DFT results

Calculations on Sn2GeSiO8 (Cmm2) with PET-OMAD-S (machine-learned potential) yield a bulk modulus B of 213 GPa.
Calculations on La2CF2 (P-3m1) with r2SCAN yield a computed direct gap E_g,dir of 1.042 eV.